Simulation summary

## vitreous GeS2, one CO2 molecule
transition-state theory on r2SCAN+rVV10 results
remark: not checked against measurements; a learned potential made the glass; may hold only below about 10^5 Pa; uncertain by an order of magnitude or more; a real film may be far more permeable; in some cells the barrier is only a lower bound for its path
log10 of the permeability in mol/(m s Pa) (dilute gas, 25 °C, median over 5 cells): -20.9

## reaction Si2H6* + Cl* → SiH3SiH2* + HCl* on Ni-terminated δ-Ni2Si(100) (axes b < a < c) precovered with 5.7 Cl per nm², 1.05 nm² cell
harmonic transition-state theory on RPBE//rev-vdW-DF2 results
remark: the layer rearranges into a higher form than its reference, and a lower one may exist; it may split as it lands
log10 of the forward rate constant in s⁻¹ (200 °C, per site at unit coverages): -2.2
log10 of the forward rate constant in s⁻¹ (300 °C, per site at unit coverages): 0.6
log10 of the forward rate constant in s⁻¹ (400 °C, per site at unit coverages): 2.5

## free-standing (010) slab of polar orthorhombic (Pca21) HfO2 with 6 cation layers, polar axis c, 2×1 cell, bare, doped with 2 Gd for Hf and 1 O vacancy per 53 Å² cell, dopants in the outermost cation layer at the face with the higher vacuum level before doping
PBEsol on r2SCAN+rVV10 geometries results
remark: the same calculation in r2SCAN+rVV10 missed its lab check; includes the doped film's leaving its phase with the dopants in the middle
segregation energy from the film's middle (negative if favorable): 0.276 eV per Gd

## gaseous TaH3CpBr
ωB97X-D3(BJ) results
dipole moment: 3.95 D

## bimolecular gas-phase insertion step SiHCl + Ta(CH3)3Cl2 → Ta(SiHClCH3)(CH3)2Cl2
ωB97M-V//ωB97X-D3(BJ) results
remark: this method missed its lab check on transition metals' reaction enthalpies
reaction enthalpy at 298 K: -199.2 kJ/mol
Gibbs energy of reaction at 100 °C and 1 bar: -136.6 kJ/mol
Gibbs energy of reaction at 200 °C and 1 bar: -119.9 kJ/mol
Gibbs energy of reaction at 300 °C and 1 bar: -103.4 kJ/mol
Gibbs energy of reaction at 400 °C and 1 bar: -87.1 kJ/mol

## clean Si-Co-Si trilayer-terminated CoSi2(111), surface Co atom (bonded to 6 Si, and to O and W of the adsorbate; 0.5 Å below the adsorbate-free surface's top heavy atom) beside reacted WOCl4 (split into Cl2OW (on Co and Si), Cl (on Si) and Cl (on Co and Si)), coverage 0.91 per nm²
r2SCAN ΔSCF on r2SCAN+rVV10 geometries results
remark: its lab check passed, but had no case like this; its calibration, in a metal, may not carry over; other products may be lower
core-level Co 2p3/2 binding energy (from the Fermi level, calibrated to one measured line): 778.34 eV

## bare W(110), Cl atom (in ClTi; bonded to Ti, and to W of the surface) of the adsorbed product of the step TiCl2* → TiCl* + Cl* (earlier: TiCl4 dissociates at its bond to Cl, then the fragment gives Cl to the face), coverage 0.88 per nm²
RPBE ΔSCF on r2SCAN+rVV10 geometries results
remark: its lab check passed, but had no case like this; the product may have lower forms
core-level Cl 2p3/2 binding energy (from the Fermi level, calibrated to one measured line): 198.99 eV

## wurtzite AlN in P63mc, Li on Al's site next to Ti on Al's site, charge 0, spin 1/2, about Cs symmetry, nucleus: N with 4 Al at 1.89 to 1.90 Å, 2.89 Å from the atom with the most spin
r2SCAN on HSE06 geometries results
remark: in a test radical the isotropic part was over 25% off the all-electron value
isotropic ¹⁴N hyperfine coupling a: 4.43 MHz
axial ¹⁴N hyperfine coupling b (A∥ = a + 2b): 2.71 MHz